First-principles data

formula; symmetry; theory; result; expt.
Fe3P; I-4; GGA-PBE; formation enthalpy -0.36 eV per atom; formation enthalpy -164 kJ/mol (298 K)
GaCr4Se8; Imm2, no. 44; GGA-PBE; cell volume per atom 21.9 Å³/atom; -
Fe11O16; Pm, no. 6; r2SCAN+U; crystal density 4.81 g/cm³; -
TlBiKrO2; Cmcm, no. 63; r2SCAN+rVV10; formation enthalpy -0.85 eV per atom; -